Within r2SCAN, Y3Pt5 (No. 189) is found to have a ΔEf of -1.3 eV per atom.